Simulation summary

Pb3P2Se6 (P-3, No. 147), -2% strain applied along the [1-100] axis | HSE06 | lattice parameter c 6.789 Å | D_calc 6.085 g/cm3 | average distance from each atom to its closest neighbor 2.481 Å | smallest first-neighbour distance of phosphorus 2.260 Å | d_max from P to its first coordination shell 2.266 Å | average transverse strain 0.767 %
Sb2PTe3 (Cm), +1% uniaxial strain along [001], other dimensions held | r²SCAN+D3(BJ) | ΔE vs. the undeformed cell 0.553 meV atom⁻¹ | uniaxial stress (tension positive) 0.567 GPa
TiNiGe (P-62m, No. 189) | TM | density of states N(E) averaged over approximately EF ± 0.2 eV 0.633 states/eV per atom
Pr2ZrO2 (I4/mmm) | r2SCAN (remark: doubtful: it relaxed to a cell whose proportions differ from the given one's by over 8%) | theoretical energy gap 0.00 eV
In4N2AsSb (P-4m2, No. 115), +0.5% strain applied along the [100] axis | GAM | theoretical energy gap 0.00 eV
Mo3Ni5 (Pmm2, No. 25) | HSE06 | E_f 0.22 eV atom⁻¹
MnNiSn (P6_3/mmc, No. 194), fixed MnNiGe cell | LDA | density of states N(E) averaged over approximately EF ± 0.2 eV 0.709 states/eV per atom | spin polarization near the Fermi level -27.49 % | largest local spin magnetic moment μ_spin 2.090 Bohr magnetons | magnetocrystalline anisotropy K per atom (K > 0 for an easy axis) 0.085 meV atom⁻¹ | magnetocrystalline anisotropy energy density (positive for an easy axis) 1.187 MJ/m³ | μ_orb of the most magnetic element 0.022 Bohr magnetons
Sb6SeS5 (P1, No. 1) | rev-vdW-DF2 | density of states N(E) averaged over approximately EF ± 0.4 eV 0.162 states/eV per atom
ZrGeO4 (P4/nbm, No. 125), +2% isotropic strain within the (001) plane | GW (G₀W₀@r²SCAN) | theoretical direct band gap 5.113 eV
Nb8V (I4/mmm, No. 139) | r²SCAN-L | density of states N(E) averaged over approximately EF ± 0.2 eV 1.522 states/eV per atom
Nb2WCo4Cu (Pmmm, No. 47) | PET-OMat-S (machine-learned potential) | bulk modulus B 207 GPa
WSeS (C2/m, No. 12) | rev-vdW-DF2 | ΔE relative to the C2/m ordered structure (65% unlike pairs) 9.987 meV atom⁻¹
CaMgMo2N6 (P1, No. 1), biaxially strained by +2% in the (010) plane, cell otherwise fixed | HSE06@PBE | theoretical direct band gap 1.179 eV
CrTa4VB6 (P2/m, No. 10) | r2SCAN | bulk modulus B 257 GPa
C10H8BCl2N2 (P-1, No. 2), 1 GPa | HSE06+D3 | theoretical energy gap 0.36 eV
Ti3Ru2Cu (P-3m1) | MACE-MPA-0 (machine-learned potential) | modulus of rigidity (Hill average) 52.71 GPa | E_Hill 144.1 GPa | single-crystal elastic constant C11 261.2 GPa | single-crystal elastic constant C12 156.4 GPa | single-crystal elastic constant C13 129.2 GPa | single-crystal elastic constant C33 275.6 GPa